Compound	Case	Functional	Remark	Initial-state chemical shift of the O 1s binding energy from its mean in the defect-free film [eV]	Initial-state oxygen 1s core-electron binding energy minus that of the same atom without the defect [eV]
InGaZnO4 in the amorphous state	O atom (bonded to 1 Ga and 2 Zn; 3.93 Å from the defect) at interstitial H (charge +1; as a hydroxyl; nearest metals Zn at 2.3 Å, Zn at 2.3 Å, Zn at 2.5 Å, In at 2.6 Å and Ga at 2.9 Å)	r²SCAN	not checked against measurements; a learned potential made the glass; without the cell's charged background, about 0.2 eV higher per unit of positive charge; with the core hole its sign may differ	0.55	0.18